With RPBE, we obtain for the bcc Mo Σ9 (221)[1-10] symmetrical tilt grain boundary containing N (1.12 solute atoms per nm²) (remark: the same calculation in r2SCAN missed its lab check) a segregation energy at the most favorable segregation site, referenced to the lowest-energy bulk Mo site (negative means segregation is favorable) of -2.21 eV.